Calculated properties

r2SCAN meta-GGA run on ScHfPTe (space group R3m) finished: elastic constant C11 = 160 GPa, elastic constant C12 = 52.6 GPa, elastic constant C13 = 64.7 GPa, elastic constant C33 = 177 GPa, elastic constant C44 = 66.1 GPa, elastic constant C14 = -13.8 GPa
r2SCAN+U run on CaGe2VO7 (space group C2) finished: elastic constant C44 = 52.3 GPa, elastic constant C55 = 81.1 GPa, elastic constant C66 = 60.9 GPa, elastic constant C15 = 3.4 GPa, elastic constant C25 = 32.2 GPa, elastic constant C35 = 16.7 GPa
r2SCAN meta-GGA run on GaIr2MgBa2 (space group No. 72) finished: elastic constant C11 = 68.3 GPa, elastic constant C12 = 31.6 GPa, elastic constant C13 = 32.5 GPa, elastic constant C22 = 34.9 GPa, elastic constant C23 = 33.0 GPa, elastic constant C33 = 66.1 GPa
r2SCAN meta-GGA run on NiTaGe (space group No. 62) finished: elastic constant C11 = 337 GPa, elastic constant C12 = 187 GPa, elastic constant C13 = 120 GPa, elastic constant C22 = 306 GPa, elastic constant C23 = 194 GPa, elastic constant C33 = 325 GPa
r2SCAN+rVV10 run on BiSnIn2 (space group No. 59) finished: elastic constant C44 = 23.7 GPa, elastic constant C55 = 16.9 GPa, elastic constant C66 = 18.3 GPa
r2SCAN meta-GGA run on Sn3Ca5Sr2N2 (space group No. 65) finished: elastic constant C11 = 99.1 GPa, elastic constant C12 = 32.3 GPa, elastic constant C13 = 18.8 GPa, elastic constant C22 = 81.5 GPa, elastic constant C23 = 20.7 GPa, elastic constant C33 = 109 GPa
r2SCAN meta-GGA run on Cu3AgF7 (space group No. 2) finished: elastic constant C24 = 4.4 GPa, elastic constant C25 = -3.7 GPa, elastic constant C26 = -26.1 GPa, elastic constant C34 = 1.7 GPa, elastic constant C35 = 5.9 GPa, elastic constant C36 = -13.1 GPa
r2SCAN meta-GGA run on LaCu6Al6 (space group Immm) finished: elastic constant C11 = 219 GPa, elastic constant C12 = 57.1 GPa, elastic constant C13 = 66.2 GPa, elastic constant C22 = 261 GPa, elastic constant C23 = 34.8 GPa, elastic constant C33 = 245 GPa
r2SCAN meta-GGA run on RuSrO3 (space group No. 167) finished: elastic constant C11 = 284 GPa, elastic constant C12 = 171 GPa, elastic constant C13 = 137 GPa, elastic constant C33 = 260 GPa, elastic constant C44 = 85.1 GPa, elastic constant C14 = 8.2 GPa
r2SCAN meta-GGA run on AuAgPd (space group No. 5) finished: elastic constant C11 = 214 GPa, elastic constant C12 = 116 GPa, elastic constant C13 = 108 GPa, elastic constant C22 = 213 GPa, elastic constant C23 = 106 GPa, elastic constant C33 = 228 GPa
r2SCAN+rVV10 run on SrBa2B2S6 (space group No. 12) finished: elastic constant C11 = 96.6 GPa, elastic constant C12 = 15.3 GPa, elastic constant C13 = 28.4 GPa, elastic constant C22 = 97.0 GPa, elastic constant C23 = 31.9 GPa, elastic constant C33 = 51.7 GPa
r2SCAN meta-GGA run on Pd3RhMn4 (space group No. 47) finished: elastic constant C11 = 230 GPa, elastic constant C12 = 135 GPa, elastic constant C13 = 61.4 GPa, elastic constant C22 = 214 GPa, elastic constant C23 = 133 GPa, elastic constant C33 = 233 GPa
r2SCAN meta-GGA run on SnPtCa2 (space group No. 11) finished: elastic constant C46 = 5.0 GPa
r2SCAN meta-GGA run on Ba3SiO5 (space group P-43m) finished: elastic constant C11 = 113 GPa, elastic constant C12 = 65.3 GPa, elastic constant C44 = 37.3 GPa
r2SCAN meta-GGA run on Sc6Te3Se2S (space group No. 12) finished: elastic constant C44 = 55.0 GPa, elastic constant C55 = 54.9 GPa, elastic constant C66 = 44.1 GPa, elastic constant C15 = -13.0 GPa, elastic constant C25 = 12.6 GPa, elastic constant C35 = 0.9 GPa
r2SCAN+U run on CoZnF4 (space group No. 14) finished: elastic constant C46 = -22.8 GPa